Simulation summary

cubic GaAs, hydrogen-boron pair (H_{i}–B_{Ga}), charge state +1, Cs symmetry by HSE06 at r2SCAN's lattice (remark: the structure may be metastable in r2SCAN) -> H–As bond length at the defect (64-site supercell, single k-point) 1.535 Å, mean bond length d_B–As from the defect B to its 4 nearest As atoms (64-atom host supercell, 1×1×1 k-mesh) 2.149 Å